reaction Ru(Me-amd)(CO)2* → Ru(CO)2* + Me-amd* on Al-terminated RuAl(100), Me-amd: N,N'-dimethylacetamidinate
functional: rev-vdW-DF2
remark: this method puts whole depositions too far uphill
reaction energy with each species adsorbed separately: -0.67 eV

H-transfer step from adsorbed CH3CHOH to the Mo(110) surface, CH3CHOH* → CH2CHOH* + H*
functional: RPBE//rev-vdW-DF2
remark: not checked against measurements
reaction energy with each species adsorbed separately: -0.37 eV

amorphous HfO2 with 6.7 OH per nm², reaction O-H* + benzaldehyde → O-(benzaldehyde·H)*, 1.19 nm² cell
functional: ωB97M-V//r2SCAN+rVV10
remark: not checked against measurements; one patch of a glass that a learned potential made
ΔE, separated reactants → adsorbed products: -0.85 eV

formation of cyclo[CCCH2CH2CHCHCH2CH]* and H* from cyclo[CCCH2CH2CHCHCH2CH2]* on the Ru(0001) facet
functional: r2SCAN+rVV10//rev-vdW-DF2
remark: not checked against measurements
reaction energy with each species adsorbed separately: -0.36 eV

hydroxylated α-quartz SiO2(0001) (9.7 geminal silanols/nm²), etch step (*O)SiF3 + CF4(g) → *OCF3 + SiF4(g) (CF4 breaking the last Si-O back bond; once the site has reacted with 1 HF), simulation cell of 1.44 nm²
functional: RPBE//r2SCAN+rVV10
remark: not checked against measurements
reaction energy ΔE_r (free reactants → free products): -0.14 eV

amorphous Si3N4 with 4.3×10¹⁴ cm⁻² NH2 and 4.3×10¹⁴ cm⁻² NH, reaction N-H* + HfCl4 → N-HfCl3* + HCl, A = 1.16 nm² per cell
functional: ωB97M-V//r2SCAN+rVV10
remark: not checked against measurements; its edge-sharing tetrahedra may be unusually reactive; one patch of a glass that a learned potential made; the slab has a lower form
ΔE, separated reactants → adsorbed products: -1.36 eV
net reaction energy with reactants and products at infinite separation: -0.99 eV
ΔE_des (gaseous product): 0.37 eV

elementary step CH3I* + * → CH3* + I* on NbSi2(10-12) with Si termination
functional: RPBE//rev-vdW-DF2
remark: not checked against measurements
reaction energy with each species adsorbed separately: -1.54 eV

elementary step C2H5* + O* → C2H4* + OH* on Ir(111)
functional: optB88-vdW//rev-vdW-DF2
remark: not checked against measurements
reaction energy with each species adsorbed separately: 0.00 eV

dimerized Si(100)-(2×1) surface saturated with one H atom per dimer atom, reaction Hf(NEtMe)4 → Hf(NEtMe)3* + NEtMe* (opening one of the surface's Si-Si bonds; Hf(NEtMe)4 = tetrakis(ethylmethylamido)hafnium), A = 1.18 nm² per cell
functional: HSE06-D3(BJ)//r2SCAN+rVV10
remark: not checked against measurements
reaction energy to the adsorbed products relative to the separated reactants (annealed surface): -0.50 eV

the reaction SiCl3OH* → SiCl2OH* + Cl* on Ru/Si-terminated CsCl-type RuSi(110)
functional: r2SCAN+rVV10//rev-vdW-DF2
remark: not checked against measurements
reaction energy with each species adsorbed separately: -0.73 eV

BPSG with an atomic ratio B:P:Si = 3:2:14 (modeled as Si28B6P4O75), reaction P-O + H2 → P-H + H-O of one molecule with one P-O bond, mean of representative bonds, n = 3
functional: r2SCAN on r2SCAN+rVV10 geometries
remark: the same calculation in r2SCAN+rVV10 missed its lab check on reaction energies; the glass is a bond-switching model
ΔE_rxn (vs. free molecule + empty glass, negative = favourable): 0.49 eV

dissociation of adsorbed CH3NCHCH into adsorbed CH3NCHC and H on the Co/Si-terminated CoSi(100) surface
functional: optB88-vdW//rev-vdW-DF2
remark: not checked against measurements
reaction energy with each species adsorbed separately: -0.01 eV